DFT results

According to HSE06+rVV10 on r2SCAN+rVV10 geometries, one Ti atom on free-standing pristine monolayer 1H-WSe2, at 4% biaxial tension (remark: not checked against measurements; may not be converged; a trap on the path costs more to leave; assumes that the spin changes freely) has an out-of-plane migration barrier through the layer from the landing site of 0.48 eV.

At the HSE06+rVV10 on r2SCAN+rVV10 geometries level, Mn single atom + 2 V_Se2 (adjacent columns) in free-standing 1H-MoSe₂ monolayer (remark: not checked against measurements; the path didn't fully converge; a trap on the path costs more to leave; assumes that the spin changes freely; leaving the opening costs more) shows an out-of-plane migration barrier through the layer from the landing site of 0.31 eV.

According to HSE06+rVV10 on r2SCAN+rVV10 geometries, single In atom on freestanding graphene containing a C monovacancy at 2% biaxial tension (remark: not checked against measurements; assumes that the spin changes freely) has an out-of-plane migration barrier through the layer from the landing site of 2.44 eV.

According to rev-vdW-DF2 on r2SCAN+rVV10 geometries, Sr adatom on freestanding 1T-PtSe₂ (monolayer) with an isolated Pt vacancy (remark: not checked against measurements; the atom pulls one of the sheet's from its place; a trap on the path costs more to leave; from below, a trap on the path costs more to leave; leaving the opening costs more) has an out-of-plane diffusion barrier across the sheet from the top side, from the landing site of 0.91 eV and an Ea for penetration of the sheet from below, from the landing site of 0.79 eV.

At the HSE06+rVV10 on r2SCAN+rVV10 geometries level, In on free-standing pristine 1L 1H-WSe₂ under +4% biaxial strain (tensile) (remark: not checked against measurements) shows an out-of-plane migration barrier through the layer from the landing site of 3.46 eV.

According to r2SCAN+rVV10, single Y atom on free-standing ML 1T-PtS₂ with a top-bottom S vacancy pair at the shortest possible separation (remark: not checked against measurements; the empty opening is metastable; a trap on the path costs more to leave; leaving the opening costs more) has an out-of-plane migration barrier through the layer from the landing site of 1.44 eV.

According to HSE06-D3(BJ) on r2SCAN+rVV10 geometries, a single Cl atom on free-standing single-layer 1H-MoS₂ with a monovacancy in the upper S plane (remark: r2SCAN+rVV10 missed the one such barrier measured; bonds of the sheet break open; new bonds form within the sheet; the guest pulls one of the sheet's atoms from its place; the atom probably desorbs more easily than it passes; partly strain, at r2SCAN+rVV10's lattice constant) has a penetration barrier from the upper side, relative to the initially adsorbed state of 6.43 eV and a bottom-to-top penetration barrier from the landing site of 4.09 eV.

According to r2SCAN+rVV10, Sc adatom on a free-standing 1H-WS₂ monolayer with a nearest-neighbour S divacancy in the top layer (remark: not checked against measurements) has an out-of-plane diffusion barrier across the sheet from the top side, from the landing site of 5.25 eV and an Ea for penetration of the sheet from below, from the landing site of 3.15 eV.

At the RPBE on r2SCAN+rVV10 geometries level, isolated V atom on substrate-free 1H-WSe₂ single layer with two side-by-side through-thickness Se divacancies (remark: not checked against measurements; leaving the opening costs more) shows an out-of-plane migration barrier through the layer from the landing site of 1.14 eV.

According to r2SCAN+rVV10, one N atom on free-standing monolayer 1H-MoS2 with O in place of one S of the upper face (remark: r2SCAN+rVV10 missed the one such barrier measured; the atom probably desorbs more easily than it passes) has a penetration barrier from the upper side, relative to the initially adsorbed state of 1.58 eV, a bottom-to-top penetration barrier from the landing site of 1.56 eV and a permeation barrier from the most stable adsorption site of 1.71 eV.

According to rev-vdW-DF2 on r2SCAN+rVV10 geometries, one P atom on free-standing pristine monolayer 1H-MoS2 (remark: r2SCAN+rVV10 missed the one such barrier measured; the atom probably desorbs more easily than it passes; partly strain, at r2SCAN+rVV10's lattice constant) has a sheet-crossing barrier Eb referenced to the landing site of 3.02 eV.

At the rev-vdW-DF2 on r2SCAN+rVV10 geometries level, one Re atom on a free-standing 1H-WSe₂ sheet with an O impurity on one Se site of the upper surface (remark: not checked against measurements; a trap on the path costs more to leave; leaving the opening costs more) shows an out-of-plane diffusion barrier across the sheet from the top side, from the landing site of 0.25 eV and an Ea for penetration of the sheet from below, from the landing site of 1.39 eV.

According to r2SCAN+rVV10, free-standing monolayer h-BN with a four-atom hole (one N and its three neighbours) whose 6 rim atoms each carry one H, plus one adsorbed Pb atom (remark: not checked against measurements; assumes that the spin changes freely) has an out-of-plane migration barrier through the layer from the landing site of 1.97 eV.

At the RPBE-D3(0) on r2SCAN+rVV10 geometries level, one Se atom on free-standing monolayer h-BN with a vacancy cluster of one N and its three nearest neighbours (remark: r2SCAN+rVV10 missed the one such barrier measured; bonds of the sheet break open; the top is no saddle, but the path's highest minimum; only between two bound sites, not for getting free; leaving the opening costs more; partly strain, at r2SCAN+rVV10's lattice constant) shows a sheet-crossing barrier Eb referenced to the landing site of 0.00 eV and a permeation barrier from the most stable adsorption site of 0.09 eV.

At the rev-vdW-DF2 on r2SCAN+rVV10 geometries level, single Sr atom on freestanding GaSe monolayer with one Se vacancy in the top Se layer (remark: not checked against measurements; from below, a trap on the path costs more to leave) shows an out-of-plane diffusion barrier across the sheet from the top side, from the landing site of 1.10 eV and an Ea for penetration of the sheet from below, from the landing site of 0.97 eV.

According to r2SCAN+rVV10, one Si atom on free-standing h-BN monolayer with a V2 divacancy (remark: r2SCAN+rVV10 missed the one such barrier measured; a trap on the path costs more to leave; only between two bound sites, not for getting free; leaving the opening costs more) has a sheet-crossing barrier Eb referenced to the landing site of 0.25 eV.

At the HSE06+rVV10 on r2SCAN+rVV10 geometries level, Mo/1T-SnS₂ monolayer with one upper-face S monovacancy (one Mo atom, no substrate) (remark: not checked against measurements; a trap on the path costs more to leave; from below, a trap on the path costs more to leave) shows an out-of-plane diffusion barrier across the sheet from the top side, from the landing site of 0.60 eV and an Ea for penetration of the sheet from below, from the landing site of 0.86 eV.

According to rev-vdW-DF2 on r2SCAN+rVV10 geometries, V single atom + 21.8° 5/7 tilt GB (N-N bonds) in free-standing h-BN monolayer (remark: not checked against measurements; a trap on the path costs more to leave; from below, a trap on the path costs more to leave) has an out-of-plane diffusion barrier across the sheet from the top side, from the landing site of 0.77 eV and an Ea for penetration of the sheet from below, from the landing site of 0.73 eV.

At the RPBE-D3(0) on r2SCAN+rVV10 geometries level, one S atom on free-standing monolayer h-BN with a four-atom hole (one B and its three neighbours) (remark: r2SCAN+rVV10 missed the one such barrier measured; bonds of the sheet break open; only between two bound sites, not for getting free; leaving the opening costs more; partly strain, at r2SCAN+rVV10's lattice constant) shows a sheet-crossing barrier Eb referenced to the landing site of 0.68 eV.

At the HSE06-D3(BJ) on r2SCAN+rVV10 geometries level, one N atom on free-standing monolayer 1H-WS₂ with two S vacancies, one in each face and as close as they can be (remark: r2SCAN+rVV10 missed the one such barrier measured; bonds of the sheet break open; only between two bound sites, not for getting free; leaving the opening costs more; partly strain, at r2SCAN+rVV10's lattice constant) shows a sheet-crossing barrier Eb referenced to the landing site of 0.33 eV.

At the rev-vdW-DF2 on r2SCAN+rVV10 geometries level, one Sn atom on free-standing monolayer 1H-MoSe2 with O in place of one Se of the upper face (remark: not checked against measurements; assumes that the spin changes freely) shows an out-of-plane diffusion barrier across the sheet from the top side, from the landing site of 4.41 eV and an Ea for penetration of the sheet from below, from the landing site of 4.01 eV.